DFT results

| formula | symmetry | functional | result |
|---|---|---|---|
| NiAl(OH)6 | P1 | r²SCAN+U+rVV10 | calculated least direct gap 1.03 eV |
| ScNiP (scandium nickel phosphide) | P63/mmc | DFT-PBE | volume 14.9 Å³/atom |